Calculated properties

Formula  Space group  Case  Method  Remark  top zone-centre optical mode [cm⁻¹]
Al4InN5  Imm2  ε_biax = -2% in the (001) plane  DFT (r2SCAN)  without LO-TO splitting  814
AsRuV  F-43m  -  PET-OMAD-S (machine-learned potential)  without LO-TO splitting  250